HSE06 ΔSCF on r²SCAN geometries gives hafnium-site copper in zircon-type hafnium orthosilicate (charge -3, atom: O with 1 Si at 1.60 Å, 1 Hf at 2.11 Å and 1 Cu at 2.18 Å, 2.2 Å from the defect) (remark: such values missed their lab check) a core-level O 1s binding-energy shift (relative to the perfect crystal) of -1.85 eV.
PBEsol gives the band of the symmetric Pt-C stretch of CH3 bonded to Pt (one mode per cell) at the reacting site after the step Pt(MeCp)Me3 → C9H15Pt* + H* (Pt(MeCp)Me3 dissociates at a C-H bond of the ring's methyl) on uncovered (111) face of iridium (simulation cell of 1.0 nm²) (remark: not checked against measurements; the product may have lower forms) an infrared intensity (per cell, field normal to the surface) of 2.0 km/mol.
PBEsol predicts that polar orthorhombic (Pca21) Hf0.5Zr0.5O2 with N on 3.12% of the anion sites and F on 3.12% of the anion sites (stress-free, one quasi-random Hf16Zr16O60N2F2 cell, uniform polarization reversal with the polar and spacer layers swapping roles) (remark: the same calculation in r2SCAN+rVV10 missed its lab check; real films switch at far lower fields) has an intrinsic coercive field from the path's steepest slope (forward) of 14.7 MV/cm and an intrinsic coercive field from the path's steepest slope (backward) of 7.3 MV/cm.
r²SCAN+rVV10 predicts that interstitial P in Ge4SeS3 (P-1) (an ordered alloy) has a distance from the P atom to its nearest neighbour, S (charge +3) of 2.10 Å, a distance from the P atom to its nearest neighbour, S (charge +1) of 2.09 Å and a distance from the P atom to its nearest neighbour, S (charge -1) of 2.04 Å.
r²SCAN+rVV10 predicts that the etch step (*Si)2(*SiCl)CCl → the surface without it + CCl2(g) (CCl2 leaving, with its neighbour's Cl; C in place of the reacting Si atom) on Cl-terminated Si(100)-(2×1) (one Cl per dimer atom) (in-plane cell area of 1.18 nm²) (remark: its k-points omit Γ, so the gap may be too wide) has a highest occupied level of the slab (before the step, relative to vacuum) of -6.22 eV and a lowest unoccupied level of the slab (before the step, relative to vacuum) of -4.77 eV.
HSE06 predicts that indium-site titanium complexed with oxygen-site carbon in cubic indium sesquioxide (most stable geometry for each charge state) (remark: the supercell may bias an open shell's anisotropy; not checked against measurements) has a slope of the formation energy with tensile biaxial strain in the (001) plane (charge +2, Fermi level at the valence band top, minimum over orientations) of -63 meV/%, a slope of the formation energy with tensile biaxial strain in the (001) plane (charge +2, Fermi level at the valence band top, maximum over orientations) of 81 meV/%, a slope of the formation energy with tensile strain under uniaxial stress along [110] (charge +2, Fermi level at the valence band top, minimum over orientations) of -28 meV/% and a slope of the formation energy with tensile strain under uniaxial stress along [110] (charge +2, Fermi level at the valence band top, maximum over orientations) of 39 meV/%.
HSE06 on r²SCAN+rVV10 geometries predicts that Hf0.5Zr0.5O2 (polar orthorhombic Pca2₁) doped with Er on 6.25% of the cation sublattice and charge-balanced by vacancies on 1.56% of O sites (biaxially strained (0%) (001) film, single Hf15Zr15Er2O63 SQS, coherent polarization reversal, O-crossing path through Pbcm (cation planes traversed)) (remark: not checked against measurements) has a switching barrier of 180.1 meV per formula unit.
HSE06 predicts that oxygen-site fluorine complexed with oxygen-site fluorine in ordered Hf0.5Zr0.5O2 (Pc) (polar orthorhombic phase, Hf and Zr in alternate (001) planes, charge +1, spin 1/2, on the O site with 1 Hf and 2 Zr at a mean 2.11 Å and the O site with 2 Hf and 1 Zr at a mean 2.11 Å, about C1 symmetry, nucleus: F with 2 Zr at 2.18 to 2.30 Å, 1 Hf at 2.23 Å and 1 O at 2.47 Å, part of the defect, 2.18 Å from the atom with the most spin) (remark: this charge is never the stable one; in a test radical the isotropic part was over 25% off the all-electron value) has an isotropic ¹⁹F hyperfine coupling a of -0.82 MHz and an axial ¹⁹F hyperfine coupling b (A∥ = a + 2b) of 13.8 MHz.
r²SCAN+rVV10 gives a free-standing (101) film of 6 cation layers cut from tetragonal (P42/nmc) Hf0.5Zr0.5O2 (indexed on a 3.6 × 3.6 × 5.2 Å cell, Hf and Zr in alternate planes, bare, doped with 2 Sm for Hf and 1 O vacancy per 45 Å² cell, dopants in the outermost cation layer) (remark: not checked against measurements; the doped film is only metastable) a mean effective coordination number of Sm of 6.6, a mean bond length of Sm of 2.380 Å, a mean Bader charge of Sm of 2.16 e, a shortest distance from Sm to Sm of 3.54 Å, a shortest distance from Sm to O vacancy of 4.08 Å and a mean change in the bond vectors far from the dopants of 0.02 Å.
r2SCAN predicts that an O atom (bonded to 1 In and 3 Zn; 2.97 Å from the defect) at interstitial H (charge -1; as H on metal; nearest metals Zn at 1.6 Å, In at 1.9 Å, Zn at 2.4 Å, Zn at 3.1 Å and Zn at 3.4 Å) in amorphous indium zinc oxide with an atomic In:Zn ratio of 1:3 (remark: such values missed their lab check; a learned potential made the glass; usually not the lowest form at this charge) has a quadrupole coupling C_Q of ¹⁷O of -1.45 MHz and a field-gradient asymmetry η of 0.81.
PW6B95-D3(BJ)//ωB97X-D3(BJ) gives Ir(C2H4)(acac) + CH4 → IrH(C2H4)(acac)(CH3) (gas phase, oxidative addition) (acac: acetylacetonate) (remark: the same calculation in ωB97M-V missed its lab check on activation energies) a transition-state enthalpy at 298 K (relative to the separated reactants, singlet path, step 2 of 2) of -66.5 kJ/mol.
HSE06 predicts that V_Ga near the Al2SiO5/GaN(0001) interface (d = 6.1 Å into GaN from interface 1, the (0001) (Ga-polar) face of GaN against Al2SiO5, 4-fold N coordination, Fermi level at the GaN valence-band maximum, vs. α-Ga) (remark: one site in one model; the defect moves or rebonds away from this site; not converged with the cell's size; a hybrid's energy for a metal is a doubtful reference; not checked against measurements) has a formation energy (charge +3) of 4.45 eV.